Computed values

| crystal | system | functional | remark | σ_ion (total, electron impact, 100 eV) [Å²] | σ_ion (total, electron impact, 200 eV) [Å²] | σ_ion (total, electron impact, 500 eV) [Å²] | σ_ion (total, electron impact, 1000 eV) [Å²] |
|---|---|---|---|---|---|---|---|
| gaseous SiCl3(NH2) | name: aminotrichlorosilane | binary-encounter-Bethe (BEB) theory on Hartree-Fock orbitals with an ωB97M-V threshold | not checked against measurements | 13.3 | 10.5 | 6.05 | 3.64 |
| gaseous CFCl2Br | name: bromodichlorofluoromethane | binary-encounter-Bethe (BEB) theory on Hartree-Fock orbitals with an ωB97M-V threshold | not checked against measurements | 11.5 | 9.21 | 5.44 | 3.31 |
| gaseous AsF2Cl | name: chlorodifluoroarsine | binary-encounter-Bethe (BEB) theory on Hartree-Fock orbitals with an ωB97M-V threshold | not checked against measurements | 7.48 | 6.32 | 3.91 | 2.42 |
| gaseous SnCl3(O2CH) | name: trichloro(formato)tin | binary-encounter-Bethe (BEB) theory on Hartree-Fock orbitals with an ωB97M-V threshold | not checked against measurements | 15.3 | 12.3 | 7.30 | 4.44 |
| gaseous CH3CCl3 | name: 1,1,1-trichloroethane | binary-encounter-Bethe (BEB) theory on Hartree-Fock orbitals with an ωB97M-V threshold | not checked against measurements | 13.0 | 10.3 | 5.94 | 3.58 |